Simulation summary

Crystal & Functional & H–H separation in the transition state of the bond undergoing scission [Å] & H···Cl distance in the TS geometry (bond making) [Å] & Magnitude of the TS imaginary frequency with the slab atoms held fixed [cm^-1] & net Bader charge of the adsorbate at the transition state [e] & ΔZPE‡ (forward) [eV] \\
\hline
reaction H2* + Cl* → HCl* + H* on Al/Cu-terminated η2-CuAl(001) (axes b < c < a) & rev-vdW-DF2 & 3.10 & 1.30 & 128 & -0.58 & 0.02 \\